{"formula": "a-SiO2 with 4.1 F/nm²", "case": "etch step (*O)SiF3 + Cl2(g) → *OCl + SiClF3(g) (Cl2 breaking the last Si-O back bond; once the site has reacted with 2 HF), Si site, starting bonds (Å): F 1.56, F 1.57, F 1.57, O 1.60, cell 1.45 nm²", "xc": "ωB97M-V//r2SCAN+rVV10 with a CCSD(T) cluster correction", "remark": "not checked against measurements; one patch of a glass that a learned potential made; one site of one small amorphous model; the surface is metastable, as it has a lower form", "initial-state adsorption energy E_ads (negative values indicate binding) [eV]": -0.23, "reaction energy ΔE = E(separated products) − E(separated reactants) [eV]": 1.87, "reaction energy with products still adsorbed, relative to the separated reactants [eV]": 1.59}